MoO<sub>2</sub>(C<sub>2</sub>H<sub>5</sub>)F* → MoO<sub>2</sub>F* + C<sub>2</sub>H<sub>5</sub>* on Mo(110) | rev-vdW-DF2 | d<sub>TS</sub>(Mo-C), breaking bond 2.72 angstrom | magnitude of the imaginary frequency at the transition state in the rigid-slab approximation 114 cm⁻¹ | total net Bader charge of the adsorbed species in the TS geometry -2.01 e | ZPE difference between transition state and initial state -0.02 eV